First-principles data

Na₂HgSnTe₄ (space group C2, monoclinic) was studied in r²SCAN+rVV10, where its E_above_hull equals 44 meV atom⁻¹, its E_coh equals 2.57 eV per atom, its density ρ equals 4.88 g cm⁻³ and its formation enthalpy with spin-orbit coupling equals -0.514 eV per atom.